amorphous InGaZnO4 quenched at 3 K/ps, O atom (bonded to 2 In and 2 Zn; 2.97 Å from the defect) at an O vacancy holding one H (charge +1; as H on metal; the missing O was bonded to 3 In and 1 Zn; nearest metals Zn at 2.0 Å, In at 2.0 Å, In at 2.7 Å, In at 3.1 Å and Ga at 3.3 Å)
functional: HSE06 on r2SCAN geometries
remark: such values missed their lab check; a learned potential made the glass; the sign means little, as η is near 1
quadrupole coupling C_Q of ¹⁷O: -2.44 MHz